DFT results

According to DFT-PBE, a sheet of Pt2Pd2Se4TeS3 has a formation energy of -0.27 eV per atom.